Calculated properties

formula, symmetry, case, theory, calculated E_gap (HOMO-LUMO) [eV], total spin magnetic moment of the cell [μ_B], largest on-site spin moment [μ_B]
RbAg3Se2, "P-3m1, no. 164", "Cl atom occupying a Se lattice site (Cl_Se), 1/12 substitution", DD-r2SCANH, 1.566, 1, 0.150